Simulation summary

Within DFT-r2SCAN, CuRhSnS4 (Imma, #74) is found to have an effective mass of electrons of 0.49 m_0.